Simulation summary

Calculations on triclinic As2OSeS [P1] (-0.8% biaxial strain in the (010) plane) with PET-MAD-S 1.6+D3(BJ) (machine-learned potential) yield an energy relative to the unstrained structure of 0.326 meV atom⁻¹ and a mean in-plane stress σ∥ (positive = tensile) of -0.297 GPa.
With PET-MAD-S 1.6 (machine-learned potential), we obtain for akimotoite (MgSiO3) [R-3] (-1.5% uniaxial strain along [1-100]) an energy relative to the unstrained structure of 2.428 meV atom⁻¹ and a uniaxial stress (+ tensile, − compressive) of -5.967 GPa.
Calculations on orthorhombic Ga3AlPAs3 [Pmm2] (+1.5% biaxial strain in the (001) plane, other dimensions held) with r²SCAN yield an energy relative to the unstrained structure of 5.323 meV atom⁻¹ and a mean in-plane stress σ∥ (positive = tensile) of 2.484 GPa.
Calculations on tetragonal K2CaCdSb2 [P-4m2] (-1.2% uniaxial strain along [100]) with PET-MAD-S 1.6 (machine-learned potential) yield an energy relative to the unstrained structure of 0.677 meV atom⁻¹ and a uniaxial stress (+ tensile, − compressive) of -0.522 GPa.
Calculations on Cd3HgTe4 [R3m] (+1.5% uniaxial strain along [1-100]) with PET-OMat-S (machine-learned potential) yield an energy relative to the unstrained structure of 0.935 meV atom⁻¹ and a uniaxial stress (+ tensile, − compressive) of 0.558 GPa.
Calculations on In3P2As [P-3m1] (+1% uniaxial strain along [0001]) with GFN1-xTB (tight binding) yield an energy relative to the unstrained structure of 0.478 meV atom⁻¹ and a uniaxial stress (+ tensile, − compressive) of 0.575 GPa.
With r²SCAN, we obtain for rhombohedral CuInAl3GaO8 [R3m] (-1% biaxial strain in the (0001) plane) an energy relative to the unstrained structure of 2.187 meV atom⁻¹ and a mean in-plane stress σ∥ (positive = tensile) of -3.513 GPa.
With MACE-MPA-0+D3(BJ) (machine-learned potential), we obtain for orthorhombic Ga3NP2 [Imm2] (+0.8% biaxial strain in the (001) plane) an energy relative to the unstrained structure of 0.706 meV atom⁻¹ and a mean in-plane stress σ∥ (positive = tensile) of 0.833 GPa.
Calculations on cubic Sr2RuH6 [Fm-3m] (+3% biaxial strain in the (001) plane) with r2SCAN+D3(BJ)-ATM yield an energy relative to the unstrained structure of 8.039 meV atom⁻¹ and a mean in-plane stress σ∥ (positive = tensile) of 3.438 GPa.
Calculations on tetragonal Rb2CdF4 [I4/mmm] (-0.8% biaxial strain in the (001) plane) with LDA yield an energy relative to the unstrained structure of 0.778 meV atom⁻¹ and a mean in-plane stress σ∥ (positive = tensile) of -0.912 GPa.
With HSE, we obtain for hexagonal YSi2 (+1.6% uniaxial strain along [0001]) (remark: doubtful) an energy relative to the unstrained structure of 1.682 meV atom⁻¹.
With r²SCAN, we obtain for MgGeN2 [P3m1] (-3% uniaxial strain along [0001]) an energy relative to the unstrained structure of 9.390 meV atom⁻¹ and a uniaxial stress (+ tensile, − compressive) of -7.954 GPa.